amorphous InGaZnO4, O atom (neighbours Ga at 1.82 Å (which has 4 O), Ga at 1.86 Å (4 O), In at 2.06 Å (6 O)), defect-free, quenched sample 3, 1 eV broadening, energy scale calibrated to ZnO's measured peak | LAK with a full core hole on r2SCAN geometries (remark: such values missed their lab check; a learned potential made the glass) | rising-edge energy at 0.25 Mb in the O K-edge absorption spectrum: 532.50 eV | normalized first moment of the O K-edge XAS spectrum over 528–548 eV: 538.98 eV | 1st peak energy in O K-XANES (of 3 peaks): 537.8 eV | O K-edge photoabsorption peak location (no. 2 of 3): 539.6 eV | E$_{peak}$ (O K-edge absorption, peak 3 of 3): 545.8 eV
RuO$_{4}$ on the α-cristobalite SiO$_{2}$(101) facet with 4.9 Si–CH$_{3}$ moieties per nm², coverage 0.61 per nm², intact | RPA+rSE@PBEsol//r2SCAN+rVV10 (remark: not checked against measurements; at best metastable, as a reacted form is lower in r2SCAN+rVV10) | adsorption energy, negative when adsorption is favourable: -0.33 eV